Simulation summary

PET-OMAD-S (machine-learned potential) gives In3GaN4 in Pm (+2% biaxial strain in the (001) plane, other dimensions held) an elastic strain energy of 10.92 meV per atom and an average in-plane stress (tensile positive) of 5.819 GPa.
DFT-PBE gives CaHfP4Pd4 in C2/m (-2% strain applied along the [010] axis) (remark: doubtful: the cell's symmetry or starting geometry may have kept it from a lower structure) a mean atomic volume of 16.3 Å³/atom.
DFT (LDA) predicts that NiPd in P-6m2 (-1.5% biaxial strain parallel to (10-10)) has a net magnetic moment μ of 0.52 μ_B/atom.
DFT (r2SCAN) predicts that antifluorite lithium telluride has a lowest optical phonon frequency at Γ (imaginary shown as negative) of 251.7 1/cm.
PBE+U gives AgF6Fe2 in P42nm a mean atomic volume of 14.0 Å³/atom.
In experiments on YNbO4 (C2/c), the band gap is 4.1 eV. GW (G0W0@PBE) gives YNbO4 in P-4m2 a computed minimum direct energy gap of 3.241 eV.
DFT (LDA) predicts that Cl12Cs4GeTi in R-3m (remark: doubtful: it includes the strain energy of another functional's geometry) has a ΔE_f of -1.82 eV/atom.
WC predicts that sodium lanthanum titanate in P4/mmm has a computed minimum direct energy gap of 2.138 eV.
PW91 predicts that K6HgTe4 in P63mc (remark: doubtful: it includes the strain energy of another functional's geometry) has a ΔE_f of -0.94 eV/atom.
SevenNet-l3i5 (machine-learned potential) gives orthorhombic strontium stannate in Pnma a ΔE_f of -2.22 eV/atom.
rev-vdW-DF2 gives Mo4STe7 in Pm a mean atomic volume of 24.5 Å³/atom.
hybrid DFT (HSE06) gives a 2D slab of ferrous chloride a largest local spin magnetic moment μ_spin of 3.660 Bohr magnetons.
DFT-PBEsol predicts that InNi2Sb in P21 has a mean atomic volume of 16.1 Å³/atom.
DFT-PBEsol gives InAlO3 in R3m (on the lattice of GaAlO3) an elastic tensor component C33 of 514.3 GPa, an elastic tensor component C44 of 127.1 GPa, a ν_VRH of 0.372, a polycrystalline longitudinal elastic wave velocity v_l of 8.351 km/s, a shear sound speed (polycrystalline) of 3.769 km/s and a Debye temperature (elastic) of 595.7 K.
HSE06@PBE gives a 2D slab of MoSSe (-1.5% in-plane biaxial strain) a computed bandgap of 2.08 eV.
DFT (LDA) gives Ge5Si6C5 in Cm (at 8 GPa) a longest C bond length in the first coordination shell of 2.010 Å and a relative change in volume ΔV/V_0 of -5.395 %.